First-principles data

Within r2SCAN+rVV10 with HSE06 band edges, a hexagonal Zr(0001)/rhombohedral FeBO3(0001) stack (remark: this method failed a lab check: a barrier's change between two metals on one substrate) is found to have a Schottky barrier to the conduction band of 0.98 eV and a Schottky barrier to the valence band of 2.75 eV.

Within r2SCAN+rVV10 with HSE06 band edges, P42/mnm Ti2N(110) on P-3m1 Er2O2Se(01-11) (remark: this method failed a lab check: a barrier's change between two metals on one substrate; 4f levels left out) is found to have a Schottky barrier to the conduction band of 0.31 eV and a Schottky barrier to the valence band of 2.66 eV.

the Cu3Au(111)–ML HfSe2 interface was studied in r2SCAN+rVV10 with HSE06 band edges (remark: this method failed a lab check: a barrier's change between two contacts, against spectra), where its Schottky barrier to the conduction band equals 0.195 eV and its Schottky barrier to the valence band equals 0.941 eV.

a hexagonal Tb(0001)/tetragonal SnO2(100) stack was studied in r2SCAN+rVV10 with HSE06 band edges (remark: this method failed a lab check: a barrier's change between two metals on one substrate; 4f levels left out), where its Schottky barrier to the conduction band equals -0.78 eV and its Schottky barrier to the valence band equals 3.64 eV.

Within r2SCAN with HSE06 band edges, Rh2P on an AlAs(001) substrate (remark: this method failed its lab check) is found to have a Schottky barrier to the conduction band of 0.89 eV and a Schottky barrier to the valence band of 1.10 eV.

the Ta2Se–ML PtS2 interface was studied in r2SCAN+rVV10 with HSE06 band edges (remark: this method failed a lab check: a barrier's change between two contacts, against spectra), where its Schottky barrier to the conduction band equals 0.449 eV and its Schottky barrier to the valence band equals 2.202 eV.

Ni3Sn4 on a 3C-SiC(001) substrate was studied in r2SCAN with HSE06 band edges (remark: this method failed its lab check), where its Schottky barrier to the conduction band equals 0.66 eV and its Schottky barrier to the valence band equals 1.56 eV.

Within r²SCAN, Se substituting for N at the Pt(001)/GaN(0001) interface (areal density 1.42 × 10¹⁴ cm⁻²) (remark: the cell has a built-in field; a lone dopant may differ; an idealized interface; this method failed its lab check on Si and Ge) is found to have a Schottky barrier height for electrons of 1.36 eV and a Schottky barrier height to p-type material, φBp of 0.99 eV.

Within r2SCAN+rVV10 with HSE06 band edges, a face-centered cubic Ag(111)/pyrochlore Ca2Ta2O7(110) stack (remark: this method failed a lab check: a barrier's change between two metals on one substrate) is found to have a Schottky barrier to the conduction band of 1.64 eV and a Schottky barrier to the valence band of 2.07 eV.

Within r2SCAN+rVV10 with HSE06 band edges, the CoAl(110)/ThO2(110) interface is found to have a Schottky barrier to the conduction band of 3.16 eV.

Within r2SCAN with HSE06 band edges, TaN on GaN(000-1) (remark: this method failed its lab check) is found to have a Schottky barrier to the conduction band of 0.66 eV and a Schottky barrier to the valence band of 2.49 eV. As measured, TaN on GaN has a Schottky barrier for electrons of 0.68 eV.

an α-Ta(110)/rhombohedral LiTaO3(11-20) stack was studied in r2SCAN+rVV10 with HSE06 band edges (remark: this method failed a lab check: a barrier's change between two metals on one substrate), where its Schottky barrier to the conduction band equals 0.89 eV and its Schottky barrier to the valence band equals 4.36 eV.

Within r2SCAN+rVV10 with HSE06 band edges, the Tl(0001)/Na2O(110) interface is found to have a Schottky barrier to the conduction band of 0.76 eV.

Within r2SCAN+rVV10 with HSE06 band edges, a cubic LaRh2(111)/rhombohedral MgAl2Se4(0001) stack (remark: this method failed a lab check: a barrier's change between two metals on one substrate) is found to have a Schottky barrier to the conduction band of -0.06 eV and a Schottky barrier to the valence band of 2.02 eV.

TaB2 on an InAs(001) substrate was studied in r2SCAN with HSE06 band edges (remark: this method failed a lab check: a barrier's change between two contacts on one III–V crystal; this method failed a lab check: a barrier's change between two nitrides or other such compounds on Si or Ge), where its Schottky barrier to the conduction band equals -0.41 eV and its Schottky barrier to the valence band equals 0.66 eV.

Within r2SCAN with HSE06 band edges, α-FeSi2 on a CdSe(0001) substrate (remark: this method failed a lab check: a barrier's change between two contacts on one III–V crystal; this method failed a lab check: a barrier's change between two nitrides or other such compounds on Si or Ge) is found to have a Schottky barrier to the conduction band of -0.28 eV and a Schottky barrier to the valence band of 1.70 eV.

Within r2SCAN+rVV10 with HSE06 band edges, P-6m2 MoC(11-20) on Pna21 MgSiN2(100) (remark: this method failed a lab check: a barrier's change between two metals on one substrate) is found to have a Schottky barrier to the conduction band of 2.59 eV and a Schottky barrier to the valence band of 3.00 eV.

La5Si3 on a Si(001) substrate, with interfacial Se was studied in r2SCAN with HSE06 band edges (remark: this method failed its lab check), where its Schottky barrier to the conduction band equals 0.36 eV and its Schottky barrier to the valence band equals 0.76 eV.

Within r2SCAN with HSE06 band edges, Cu2As on a Ge(001) substrate (remark: this method failed its lab check) is found to have a Schottky barrier to the conduction band of 0.25 eV and a Schottky barrier to the valence band of 0.40 eV.

the Rh(111)/Li2SiO3(100) interface was studied in r2SCAN+rVV10 with HSE06 band edges, where its Schottky barrier to the conduction band equals 3.42 eV.

Pbcn W2C(010) on R-3m CaCN2(01-12) was studied in r2SCAN+rVV10 with HSE06 band edges (remark: this method failed a lab check: a barrier's change between two metals on one substrate), where its Schottky barrier to the conduction band equals 2.12 eV and its Schottky barrier to the valence band equals 2.74 eV.

a tetragonal Ta4N5(100)/orthorhombic MoO3(100) stack was studied in r2SCAN+rVV10 with HSE06 band edges (remark: this method failed a lab check: a barrier's change between two metals on one substrate), where its Schottky barrier to the conduction band equals 0.22 eV and its Schottky barrier to the valence band equals 2.98 eV.

Cr3Si on Si(001), with segregated Ca was studied in r2SCAN with HSE06 band edges (remark: this method failed its lab check), where its Schottky barrier to the conduction band equals 0.35 eV and its Schottky barrier to the valence band equals 0.77 eV.

Within r2SCAN with HSE06 band edges, ScNi on an InP(001) substrate (remark: this method failed its lab check) is found to have a Schottky barrier to the conduction band of 0.06 eV and a Schottky barrier to the valence band of 1.28 eV.

Within r2SCAN+rVV10 with HSE06 band edges, a tetragonal CoSn2(100)/orthorhombic SrBi2Ta2O9(110) stack (remark: this method failed a lab check: a barrier's change between two metals on one substrate) is found to have a Schottky barrier to the conduction band of 0.71 eV and a Schottky barrier to the valence band of 3.02 eV.

Er3Si5 on diamond(001) was studied in r2SCAN with HSE06 band edges (remark: this method failed its lab check; 4f levels left out), where its Schottky barrier to the conduction band equals 4.31 eV and its Schottky barrier to the valence band equals 0.99 eV.

Within r2SCAN with HSE06 band edges, Pd2Si on a diamond(111) substrate (remark: this method failed its lab check) is found to have a Schottky barrier to the conduction band of 4.09 eV and a Schottky barrier to the valence band of 1.21 eV.

Within r2SCAN+rVV10 with HSE06 band edges, P63/mmc Sm(0001) on Fm-3m CaS(100) (remark: this method failed a lab check: a barrier's change between two metals on one substrate; 4f levels left out) is found to have a Schottky barrier to the conduction band of 0.33 eV and a Schottky barrier to the valence band of 3.06 eV.

TiSi on Si(001), with segregated Ir was studied in r2SCAN with HSE06 band edges (remark: this method failed its lab check), where its Schottky barrier to the conduction band equals 0.64 eV and its Schottky barrier to the valence band equals 0.47 eV.

Fm-3m HfN(100) on Pbca HfO2(010) was studied in r2SCAN+rVV10 with HSE06 band edges (remark: this method failed a lab check: a barrier's change between two metals on one substrate), where its Schottky barrier to the conduction band equals 1.14 eV and its Schottky barrier to the valence band equals 4.87 eV.

Within r2SCAN with HSE06 band edges, RhSn on a Si(001) substrate (remark: this method failed its lab check) is found to have a Schottky barrier to the conduction band of 0.64 eV and a Schottky barrier to the valence band of 0.48 eV.

the Au(001)/GaN(11−20) interface was studied in r2SCAN+rVV10 with HSE06 band edges, where its Schottky barrier to the conduction band equals 1.51 eV. In the lab, Au on GaN shows a Schottky barrier for electrons of 0.94 eV (film, unintentionally doped n-type, HVPE, capacitance-voltage).